Computed values

Calculations on As substituting for Ir in IrO2 in Pa-3 (1 in 16) with hybrid DFT (HSE06) yield a mean density of states in a window of roughly ±0.4 eV centred on EF of 0.416 states/eV per atom. Calculations on Mo-site Cr (Cr_Mo) in cubic Y₂Mo₂O₇ in Fd3̄m, no. 227 (1-in-8 replacement) with DFT (r2SCAN) yield a mean density of states in a window of roughly ±0.4 eV centred on EF of 0.207 states/eV per atom, a spin polarization near the Fermi level of 99.95 %, a total magnetic moment per cell of 16 Bohr magnetons and a maximum local spin moment of 2.649 Bohr magnetons. With EV93, we obtain for a 2D sheet of In₇GaSe₅S₃ (remark: doubtful) a VBM depth below vacuum of 5.67 eV. With DFT (r2SCAN), we obtain for monoclinic ordered Hf₀.₅Ti₀.₅N(1 0 0) in C2/m, no. 12 (film thickness 4.6 Å) an avg. NN distance rNN of 2.028 angstrom, a slab thickness d between the centres of the outermost atoms of 3.360 angstrom and a shortest interatomic distance of 1.939 angstrom.